Task: estimate the r2SCAN result for Mg5GaSn (P4/mmm).
Answer: R at λ = 450 nm 76 %, R at λ = 550 nm 69 %, R at λ = 633 nm 67 % and R at λ = 650 nm 66 %